Computed values

With r2SCAN meta-GGA, we obtain for NaBaBO3 in C2/m a modulus of rigidity of 30 GPa and a Young's modulus E of 78 GPa.
With r2SCAN meta-GGA, we obtain for HfVF6 in Fm-3m a modulus of rigidity of 36 GPa and a Young's modulus E of 94 GPa.